aqueous oxidation of the Si-Si bond of SiH(OSiH3)2-SiH3 (a cluster model of silicon's native oxide) by H2O2, 3 further explicit waters, etchant at 1 mol/L, multistep oxidation | ωB97M-V/C-PCM//B3LYP-D4 (remark: this method missed its lab check; the change with temperature is unreliable) | log10 of the pseudo-first-order Eyring rate constant per bond in s⁻¹ at 80 °C and 1 mol/L etchant -5.2
initially bare TiN(111), ending in Ti, after replacing 1.1 N per nm² by 3 Cl each, 0.93 nm² cell | r2SCAN+rVV10 (remark: its electronic state is in doubt) | mean net atomic charge (Bader) of added Cl with 3 Ti neighbours -0.78 e | average Cl–Ti bond length of added Cl bonded to 3 Ti 2.501 Å
gas-phase ligand-exchange reaction MoOF4 + SiH2Cl2 → MoOClF3 + SiH2ClF | transition-state theory with Eckart tunneling on PW6B95-D3(BJ)//ωB97X-D3(BJ) (remark: not checked against measurements) | log₁₀ of the second-order rate constant (cm³ molecule⁻¹ s⁻¹) in the infinite-pressure limit at 100 °C -21.4 | log₁₀ of the second-order rate constant (cm³ molecule⁻¹ s⁻¹) in the infinite-pressure limit at 200 °C -20.0 | log₁₀ of the second-order rate constant (cm³ molecule⁻¹ s⁻¹) in the infinite-pressure limit at 300 °C -19.0 | log₁₀ of the second-order rate constant (cm³ molecule⁻¹ s⁻¹) in the infinite-pressure limit at 400 °C -18.2
amorphous In-Ga-Zn-O (In:Ga:Zn = 1:4:1), O atom (bonded to 3 Ga; 3.18 Å from the defect) at an O vacancy (charge 0; the missing O was bonded to 3 Ga; nearest metals Ga at 1.4 Å, Ga at 1.6 Å, Ga at 2.1 Å, Ga at 2.8 Å and Ga at 3.4 Å) | LAK on r2SCAN geometries (remark: such values missed their lab check; a learned potential made the glass) | ¹⁷O quadrupole coupling constant (C_Q) 5.09 MHz
gaseous Rh(NH2)3, name: triamidorhodium | ωB97X-D3(BJ) | energy of zero-point vibrations 2.124 eV
the Si-terminated fluorite CoSi2(111) / 4 atomic planes of bcc W(110) / Si-terminated fluorite CoSi2(111) junction, listed from the bottom up, matched at 8:15:8 surface cells, strained by up to 3.4%, each crystal's close-packed rows turned from the last one's by 5° then 5°, the two leads aligned | r²SCAN (remark: this method missed its lab check; an idealized interface) | interfacial work of adhesion between W and the overlying CoSi2 3.66 J/m2
GaN in P63mc, inclusion of four cubically stacked layers on (0001), both faces together | PBEsol on r2SCAN geometries (remark: not checked against measurements) | fault energy per unit area 88.9 mJ/m²
bare Ru(0001) versus AlN(0001), with NH2 on three in four of the top Al atoms and NH3 on the rest, initial uptake of tricarbonyl(trimethylenemethane)ruthenium after the inhibitor acetic acid (100 Pa; a full layer wherever it stays), precursor at 10 Pa | transition-state theory on rev-vdW-DF2//r2SCAN+rVV10 (no better than guessing on published processes) (remark: this method missed its lab check on sticking probabilities; first steps on ideal surfaces, not a film's selectivity; this approach missed its lab check on selectivity; uptake on AlN may be too low; uptake on Ru(0001) is rough) | log10[uptake rate on Ru(0001) / uptake rate on AlN] at 150 °C -9.3 | log10[uptake rate on Ru(0001) / uptake rate on AlN] at 250 °C -7.8 | log10[uptake rate on Ru(0001) / uptake rate on AlN] at 350 °C -6.7
isolated Fe⁰–I⁰ atom pair, lowest electronic state found, positive if the I end is positive | scalar-relativistic r2SCAN | permanent dipole moment (PDM) at R = 0.7 Å -2.12 D | permanent dipole moment (PDM) at R = 0.8 Å -0.33 D | permanent dipole moment (PDM) at R = 0.9 Å -0.22 D | permanent dipole moment (PDM) at R = 1 Å -0.56 D | permanent dipole moment (PDM) at R = 1.1 Å -0.01 D | permanent dipole moment (PDM) at R = 1.2 Å 0.42 D
zinc blende indium monophosphide in F-43m, no. 216, O substituting for P (OP), charge -1, no free-carrier scattering, 1e20 defects/cm³ | r2SCAN + T-matrix and Boltzmann transport (remark: this method missed its lab check on dopants that give free carriers) | ⟨τph-def⁻¹⟩ at 0.5 THz (mass difference only) 0.00085 ns⁻¹ | ⟨τph-def⁻¹⟩ at 1 THz (mass difference only) 0.017 ns⁻¹ | ⟨τph-def⁻¹⟩ at 1.5 THz (mass difference only) 0.14 ns⁻¹ | ⟨τph-def⁻¹⟩ at 2 THz (mass difference only) 0.73 ns⁻¹ | ⟨τph-def⁻¹⟩ at 3 THz (mass difference only) 0.56 ns⁻¹
gas-phase dissociation SiF4(PMe3) → SiF4 + PMe3 | PBE0-D3(BJ)//ωB97X-D3(BJ) (remark: not checked against measurements) | bond cleavage energy at 0 K 0.31 eV
dissociative electron attachment to gas-phase RuCl2 yielding Cl⁻ and RuCl | r2SCAN-D4//ωB97X-D3(BJ) (remark: not checked against measurements) | thermochemical reaction threshold ΔE(0 K) 0.65 eV
gas-phase dissociative ionization e⁻ + CH2tBu → tBu + CH2⁺ + 2 e⁻, parent molecule: neopentyl radical | B2GP-PLYP-D3(BJ)//ωB97X-D3(BJ) (remark: not checked against measurements) | thermochemical reaction threshold ΔE(0 K) 14.22 eV
w-GaN:B with B at 4.17% of cation sites, (0001) film at -2% biaxial strain, one quasi-random Ga46B2N48 cell, uniform polarization reversal through the layered hexagonal structure | PBEsol (remark: not checked against measurements) | switching barrier Eb 600.9 meV per formula unit | energy of the switched state referenced to the as-built state, dopants staying on the same sites 0.0 meV per formula unit
substitutional fluorine impurity (F_O) in an amorphous oxide of In and Zn in the atomic ratio 1:3, at an O site originally bonded to Zn at 1.95 Å, Zn at 1.99 Å, Zn at 2.04 Å, In at 2.08 Å, Fermi level at the conduction band minimum, against ½F2 and ½O2 | HSE06 (relaxed in HSE06) (remark: a learned potential made the glass; not checked against measurements; one site in one model; may include the glass's own relaxation) | formation energy of the defect in the +1 charge state -0.87 eV
N vacancy near the SiO2/Si3N4 interface, 5.8 Å into the amorphous Si3N4 from interface 1, at a site bonded to 3 Si, Fermi level at the VBM of amorphous Si3N4, against N2 molecules | r²SCAN (remark: one site in one model; includes a wider rearrangement of the stack; not checked against measurements) | formation energy, charge state +1 1.43 eV | formation energy, charge state 0 2.90 eV | formation energy, charge state -3 11.49 eV
substitutional fluorine impurity (F_O) in an amorphous oxide of In and Ga in the atomic ratio 2:1, charge +1, as a fluoride ion, with F bonded to Ga at 1.92 Å, In at 2.29 Å, In at 2.33 Å | r²SCAN (remark: a learned potential made the glass) | highest local vibrational mode frequency of the defect (harmonic, frozen host) 406 cm⁻¹ | Bader charge q_Bader of that F -0.80 e
aqueous conversion of [Fe(C6H4N3)(H2O)5]⁺ (octahedral, quintet, ligand bound by 1 ring N) to [Fe(C6H5N3)(OH)(H2O)4]⁺ (octahedral, quintet, ligand bound by 1 ring N, protonated at ring N), balanced by liquid water; ligand, in any protonation state: benzotriazole | PBE0-D3(BJ)/SMD//B3LYP-D4 with no outer waters (remark: not checked against measurements) | ΔG° at 25 °C 19.3 kJ mol⁻¹
a free-standing (010) film of 6 cation layers cut from non-polar orthorhombic (Pbcn) ZrO2, indexed on a 5.0 × 5.6 × 5.2 Å cell, bare | r2SCAN on r2SCAN+rVV10 geometries (remark: not checked against measurements) | energy of the uncleaved crystal above the bulk monoclinic phase (space group P21/c) 125.9 meV per cation
amorphous SiO2 with 4.1 OH per nm², reaction O-H* + Hf(NMe2)4 → O-Hf(NMe2)3* + HNMe2 (Hf(NMe2)4 = tetrakis(dimethylamido)hafnium) at a full inhibitor layer of benzotriazole (bound by benzotriazole + OH* → C6H4N3* + H2O; 2.1 per nm²), less one molecule per cell,, 1.45 nm² cell, gas at 10 Pa | transition-state theory on rev-vdW-DF2//r2SCAN+rVV10 (remark: not checked against measurements; one patch of a glass that a learned potential made; the reference layer relaxed to a lower form; the slab has a lower form; with estimated vibrations) | base-10 logarithm of the per-site net rate in s⁻¹ at 150 °C, assuming no competing reactions -0.3 | base-10 logarithm of the per-site net rate in s⁻¹ at 250 °C, assuming no competing reactions -1.0 | base-10 logarithm of the per-site net rate in s⁻¹ at 350 °C, assuming no competing reactions -1.4
gas-phase MoOCl3 + AlI3 ligand-exchange product complex before dissociation into MoOCl2I and AlClI2, doublet | r2SCAN-D4//ωB97X-D3(BJ) (remark: not checked against measurements) | H(298 K) − ΣH(free reactants, 298 K) -122.0 kJ mol⁻¹
bare, unpassivated (001) surface of the C54 polymorph of TiSi2, surface Ti atom (bonded to 6 Si, and to O of the adsorbate; level with the adsorbate-free surface's top heavy atom) beside reacted N2O (split into N2 (on Ti) and O (on Si and Ti)), coverage 0.64 per nm² | r2SCAN on r2SCAN+rVV10 geometries (remark: the thin slab distorts; the surface is metastable, as it has a lower form; other products may be lower) | Bader atomic charge q(Ti) in the electronic ground state 1.42 e | Ti Bader charge (core-hole state, incl. hole charge) 1.01 e
gaseous Al(CF3)2, name: bis(trifluoromethyl)aluminium | ωB97M-V without VV10//ωB97X-D3(BJ) | magnitude of the dipole moment 3.04 D
gas-phase H-loss channel [Zr(O)H]⁺ → [ZrO]⁺ + H | ωB97M-V//ωB97X-D3(BJ) (remark: not checked against measurements) | D(0 K) 2.51 eV